First-principles data

Task: estimate the r²SCAN result for Ni₂Te₃ (#167).
Answer: ⟨V_Bader⟩(Ni) 12.8 Å3 and ⟨V_Bader⟩(Te) 27.5 Å3